DFT results

Within r2SCAN+rVV10, the reaction Ru(CO)3(dmbd·H)* + H2 → RuH(CO)3(dmbd·H)* + H* (with that H on an atom that held the fragment) on amorphous WO3 with 4.1 OH per nm² (a model of tungsten's native oxide), carrying the product of O-H* + Ru(dmbd)(CO)3 → O-Ru(CO)3(dmbd·H)* (surface cell area 1.46 nm²) (remark: an unconfirmed saddle; one patch of a glass that a learned potential made) is found to have a d_TS(H–O) of the bond formed in the reaction of 2.20 angstrom, a d_TS(Ru–H) of the bond formed in the reaction of 2.69 angstrom, a H-H distance at the transition state, for a bond that the reaction breaks of 0.75 angstrom and a lower bound on the imaginary frequency along the reaction coordinate at the transition state of 72 1/cm.
Within r2SCAN+rVV10, the reaction O-H* + RuO4 → O-RuO3(OH)* on amorphous InGaZnO4 film surface with an areal OH density of 6.9/nm² (surface cell area 1.16 nm²) (remark: one patch of a glass that a learned potential made; the slab has a lower form) is found to have a d_TS(H–O) of the bond formed in the reaction of 1.19 angstrom, a d_TS(Ru–O) of the bond formed in the reaction of 2.08 angstrom, a d_TS(O–H) of the bond cleaved in the reaction of 1.24 angstrom and a lower bound on the imaginary frequency along the reaction coordinate at the transition state of 1316 1/cm.
Within r2SCAN+rVV10, the reaction C8H18O3P* + H2 → OctPO3H2 + H* at a full inhibitor layer of octylphosphonic acid (bound by OctPO3H2 → PC8H18O3* + ½ H2; 5.0 per nm²) on clean (100) surface of TiN (surface cell area 1.78 nm²) (remark: the saddle may be that of another motion) is found to have a d_TS(H–O) of the bond formed in the reaction of 0.97 angstrom, a H-H distance at the transition state, for a bond that the reaction breaks of 3.45 angstrom, a shorter of the two scissile oxygen–titanium bond distances at the transition state of 2.06 angstrom, an oxygen–titanium distance in the transition state for the longer of the two such bonds broken in the reaction of 2.23 angstrom, a lower bound on the imaginary frequency along the reaction coordinate at the transition state of 265 1/cm and a ZPE(TS) − ZPE(separated reactants) of 0.16 eV.
The reaction N-H* + Hf(MeCp)2Me(OMe) → N-Hf(MeCp)2Me* + MeOH (Hf(MeCp)2Me(OMe) = methoxo(methyl)bis(methylcyclopentadienyl)hafnium) on amorphous Si3N4 with 4.3 F and 4.3 NH per nm² (1.16 nm² cell) was studied in r2SCAN+rVV10 (remark: one patch of a glass that a learned potential made; the slab has a lower form), where its d_TS(H–O) of the bond formed in the reaction equals 1.20 angstrom, its d_TS(Hf–N) of the bond formed in the reaction equals 2.46 angstrom, its d_TS(N–H) of the bond cleaved in the reaction equals 1.28 angstrom, its d_TS(Hf–O) of the bond cleaved in the reaction equals 2.20 angstrom, its lower bound on the imaginary frequency along the reaction coordinate at the transition state equals 893 1/cm and its ZPE(TS) − ZPE(separated reactants) equals -0.03 eV.
Within r2SCAN+rVV10, the reaction O-H* + MoO2Cl2 → O-MoOCl2(OH)* on hydroxylated hexagonal La2O3(0001), with 10.0 OH per nm² (1.20 nm² cell) (remark: other bonds change too; the saddle may be that of another motion; the slab has a lower form; the surface has many forms, and lower ones may exist) is found to have a d_TS(H–O) of the bond formed in the reaction of 0.97 angstrom, a d_TS(Mo–O) of the bond formed in the reaction of 1.80 angstrom, a d_TS(O–H) of the bond cleaved in the reaction of 2.61 angstrom and a lower bound on the imaginary frequency along the reaction coordinate at the transition state of 67 1/cm.
The reaction Co(C5H5)* + H2 → CoH(C5H5)* + H* (with that H on an atom that held the fragment) on methylated amorphous SiO2 (a model of SiOCH), with 2.8 Si-CH3 and 1.4 OH per nm², carrying the product of O-H* + CoCp2 → O-Co(C5H5)* + CpH (surface cell area 1.45 nm²) was studied in r2SCAN+rVV10 (remark: one patch of a glass that a learned potential made; the precursor's own reaction is doubtful; the slab may have a lower form), where its d_TS(H–O) of the bond formed in the reaction equals 1.19 angstrom, its d_TS(Co–H) of the bond formed in the reaction equals 1.57 angstrom, its H-H distance at the transition state, for a bond that the reaction breaks equals 1.12 angstrom and its lower bound on the imaginary frequency along the reaction coordinate at the transition state equals 962 1/cm.
The reaction C8H18O3P* + H2 → OctPO3H2 + H* at a full inhibitor layer of octylphosphonic acid (bound by OctPO3H2 → PC8H18O3* + ½ H2; 5.4 per nm²) on clean (110) surface of tungsten (surface cell area 1.48 nm²) was studied in r2SCAN+rVV10, where its d_TS(H–O) of the bond formed in the reaction equals 1.16 angstrom, its H-H distance at the transition state, for a bond that the reaction breaks equals 1.13 angstrom, its O-W interatomic distance at the TS geometry (min. of 3 bonds broken in the reaction) equals 2.17 angstrom, its longest oxygen–tungsten distance in the transition state among the 3 such bonds broken in the reaction equals 2.51 angstrom, its lower bound on the imaginary frequency along the reaction coordinate at the transition state equals 577 1/cm and its ZPE(TS) − ZPE(separated reactants) equals 0.07 eV.
Within r2SCAN+rVV10, the reaction C4H11O3Si* + H2O → Si(nBu)(OH)3 + OH* at a full inhibitor layer of butyltrihydroxysilane (bound by Si(nBu)(OH)3 → SiC4H11O3* + ½ H2; 5.4 per nm²) on bare Cu(111) (1.48 nm² cell) is found to have a d_TS(H–O) of the bond formed in the reaction of 1.17 angstrom, a d_TS(O–H) of the bond cleaved in the reaction of 1.21 angstrom, a shorter of the two scissile oxygen–copper bond distances at the transition state of 2.19 angstrom, an oxygen–copper distance in the transition state for the longer of the two such bonds broken in the reaction of 2.33 angstrom, a lower bound on the imaginary frequency along the reaction coordinate at the transition state of 193 1/cm and a ZPE(TS) − ZPE(separated reactants) of 0.01 eV.